Relaxed structures from a DFT study of Pd (Fm-3m); in shear on (111) along [-1-12]

They can include metastable forms, forms that only their symmetry keeps from distorting, and reference structures, such as a clean host or a free molecule. Many lattices were held, and may come from another functional.

The crystal (Pd), relaxed in r2SCAN with its shear strain held at 1.4% and its other strains free:
{"group": "C2/m", "cell": {"a": 4.8, "b": 2.757, "c": 2.749, "beta": 124.78}, "sites": [["Pd", "2a", 0, 0, 0]]}

The crystal (Pd), relaxed in r2SCAN with its shear strain held at 3.5% and its other strains free:
{"group": "C2/m", "cell": {"a": 4.817, "b": 2.746, "c": 2.727, "beta": 124.04}, "sites": [["Pd", "2a", 0, 0, 0]]}

The crystal (Pd), relaxed in r2SCAN with its shear strain held at 7% and its other strains free:
{"group": "C2/m", "cell": {"a": 4.838, "b": 2.726, "c": 2.696, "beta": 122.65}, "sites": [["Pd", "2a", 0, 0, 0]]}

The crystal (Pd), relaxed in r2SCAN with its shear strain held at 10.5% and its other strains free:
{"group": "C2/m", "cell": {"a": 4.845, "b": 2.709, "c": 2.67, "beta": 121.08}, "sites": [["Pd", "2a", 0, 0, 0]]}

The crystal (Pd), relaxed in r2SCAN with its shear strain held at 14% and its other strains free:
{"group": "C2/m", "cell": {"a": 4.834, "b": 2.696, "c": 2.649, "beta": 119.27}, "sites": [["Pd", "2a", 0, 0, 0]]}

The crystal (Pd), relaxed in r2SCAN with its shear strain held at 17.5% and its other strains free:
{"group": "C2/m", "cell": {"a": 4.81, "b": 2.687, "c": 2.635, "beta": 117.29}, "sites": [["Pd", "2a", 0, 0, 0]]}

The crystal (Pd), relaxed in r2SCAN with its shear strain held at 21% and its other strains free:
{"group": "C2/m", "cell": {"a": 4.78, "b": 2.682, "c": 2.626, "beta": 115.23}, "sites": [["Pd", "2a", 0, 0, 0]]}

The crystal (Pd), relaxed in r2SCAN with its shear strain held at 24.5% and its other strains free:
{"group": "C2/m", "cell": {"a": 4.755, "b": 2.678, "c": 2.619, "beta": 113.2}, "sites": [["Pd", "2a", 0, 0, 0]]}

The crystal (Pd), relaxed in r2SCAN with its shear strain held at 22.75% and its other strains free:
{"group": "C2/m", "cell": {"a": 4.767, "b": 2.68, "c": 2.622, "beta": 114.21}, "sites": [["Pd", "2a", 0, 0, 0]]}

The crystal (Pd), relaxed in r2SCAN with its shear strain held at 21.88% and its other strains free:
{"group": "C2/m", "cell": {"a": 4.773, "b": 2.681, "c": 2.624, "beta": 114.71}, "sites": [["Pd", "2a", 0, 0, 0]]}

The crystal (Pd), relaxed in r2SCAN with its shear strain held at 23.63% and its other strains free:
{"group": "C2/m", "cell": {"a": 4.761, "b": 2.679, "c": 2.621, "beta": 113.7}, "sites": [["Pd", "2a", 0, 0, 0]]}

The crystal (Pd), relaxed in r2SCAN with its shear strain held at 28% and its other strains free:
{"group": "C2/m", "cell": {"a": 4.731, "b": 2.676, "c": 2.615, "beta": 111.19}, "sites": [["Pd", "2a", 0, 0, 0]]}

The crystal (Pd), relaxed in r2SCAN with its shear strain held at 25.38% and its other strains free:
{"group": "C2/m", "cell": {"a": 4.749, "b": 2.678, "c": 2.618, "beta": 112.69}, "sites": [["Pd", "2a", 0, 0, 0]]}

The crystal (Pd), relaxed in r2SCAN with its shear strain held at 31.5% and its other strains free:
{"group": "C2/m", "cell": {"a": 4.711, "b": 2.675, "c": 2.612, "beta": 109.2}, "sites": [["Pd", "2a", 0, 0, 0]]}

The crystal (Pd), relaxed in r2SCAN with its shear strain held at 26.25% and its other strains free:
{"group": "C2/m", "cell": {"a": 4.743, "b": 2.677, "c": 2.616, "beta": 112.2}, "sites": [["Pd", "2a", 0, 0, 0]]}

The crystal (Pd), relaxed in PBEsol with its shear strain held at 1.4% and its other strains free:
{"group": "C2/m", "cell": {"a": 4.758, "b": 2.734, "c": 2.725, "beta": 124.78}, "sites": [["Pd", "2a", 0, 0, 0]]}

The crystal (Pd), relaxed in PBEsol with its shear strain held at 3.5% and its other strains free:
{"group": "C2/m", "cell": {"a": 4.773, "b": 2.723, "c": 2.704, "beta": 124.02}, "sites": [["Pd", "2a", 0, 0, 0]]}

The crystal (Pd), relaxed in PBEsol with its shear strain held at 7% and its other strains free:
{"group": "C2/m", "cell": {"a": 4.79, "b": 2.705, "c": 2.672, "beta": 122.62}, "sites": [["Pd", "2a", 0, 0, 0]]}

The crystal (Pd), relaxed in PBEsol with its shear strain held at 10.5% and its other strains free:
{"group": "C2/m", "cell": {"a": 4.795, "b": 2.689, "c": 2.646, "beta": 121.01}, "sites": [["Pd", "2a", 0, 0, 0]]}

The crystal (Pd), relaxed in PBEsol with its shear strain held at 14% and its other strains free:
{"group": "C2/m", "cell": {"a": 4.783, "b": 2.677, "c": 2.626, "beta": 119.2}, "sites": [["Pd", "2a", 0, 0, 0]]}

The crystal (Pd), relaxed in PBEsol with its shear strain held at 17.5% and its other strains free:
{"group": "C2/m", "cell": {"a": 4.762, "b": 2.668, "c": 2.611, "beta": 117.25}, "sites": [["Pd", "2a", 0, 0, 0]]}

The crystal (Pd), relaxed in PBEsol with its shear strain held at 21% and its other strains free:
{"group": "C2/m", "cell": {"a": 4.735, "b": 2.661, "c": 2.602, "beta": 115.21}, "sites": [["Pd", "2a", 0, 0, 0]]}

The crystal (Pd), relaxed in PBEsol with its shear strain held at 24.5% and its other strains free:
{"group": "C2/m", "cell": {"a": 4.708, "b": 2.657, "c": 2.596, "beta": 113.16}, "sites": [["Pd", "2a", 0, 0, 0]]}

The crystal (Pd), relaxed in PBEsol with its shear strain held at 31.5% and its other strains free:
{"group": "C2/m", "cell": {"a": 4.663, "b": 2.652, "c": 2.591, "beta": 109.14}, "sites": [["Pd", "2a", 0, 0, 0]]}

The crystal (Pd), relaxed in PBEsol with its shear strain held at 28% and its other strains free:
{"group": "C2/m", "cell": {"a": 4.684, "b": 2.655, "c": 2.592, "beta": 111.13}, "sites": [["Pd", "2a", 0, 0, 0]]}

The crystal (Pd), relaxed in RPBE with its shear strain held at 1.4% and its other strains free:
{"group": "C2/m", "cell": {"a": 4.885, "b": 2.806, "c": 2.798, "beta": 124.78}, "sites": [["Pd", "2a", 0, 0, 0]]}

The crystal (Pd), relaxed in RPBE with its shear strain held at 3.5% and its other strains free:
{"group": "C2/m", "cell": {"a": 4.902, "b": 2.795, "c": 2.776, "beta": 124.03}, "sites": [["Pd", "2a", 0, 0, 0]]}

The crystal (Pd), relaxed in RPBE with its shear strain held at 7% and its other strains free:
{"group": "C2/m", "cell": {"a": 4.921, "b": 2.776, "c": 2.743, "beta": 122.64}, "sites": [["Pd", "2a", 0, 0, 0]]}

The crystal (Pd), relaxed in RPBE with its shear strain held at 10.5% and its other strains free:
{"group": "C2/m", "cell": {"a": 4.927, "b": 2.759, "c": 2.717, "beta": 121.05}, "sites": [["Pd", "2a", 0, 0, 0]]}

The crystal (Pd), relaxed in RPBE with its shear strain held at 14% and its other strains free:
{"group": "C2/m", "cell": {"a": 4.916, "b": 2.747, "c": 2.696, "beta": 119.25}, "sites": [["Pd", "2a", 0, 0, 0]]}

The crystal (Pd), relaxed in RPBE with its shear strain held at 17.5% and its other strains free:
{"group": "C2/m", "cell": {"a": 4.893, "b": 2.738, "c": 2.681, "beta": 117.28}, "sites": [["Pd", "2a", 0, 0, 0]]}

The crystal (Pd), relaxed in RPBE with its shear strain held at 21% and its other strains free:
{"group": "C2/m", "cell": {"a": 4.864, "b": 2.732, "c": 2.672, "beta": 115.23}, "sites": [["Pd", "2a", 0, 0, 0]]}

The crystal (Pd), relaxed in RPBE with its shear strain held at 24.5% and its other strains free:
{"group": "C2/m", "cell": {"a": 4.837, "b": 2.728, "c": 2.667, "beta": 113.18}, "sites": [["Pd", "2a", 0, 0, 0]]}

The crystal (Pd), relaxed in RPBE with its shear strain held at 31.5% and its other strains free:
{"group": "C2/m", "cell": {"a": 4.794, "b": 2.724, "c": 2.661, "beta": 109.18}, "sites": [["Pd", "2a", 0, 0, 0]]}

The crystal (Pd), relaxed in RPBE with its shear strain held at 28% and its other strains free:
{"group": "C2/m", "cell": {"a": 4.814, "b": 2.726, "c": 2.663, "beta": 111.17}, "sites": [["Pd", "2a", 0, 0, 0]]}
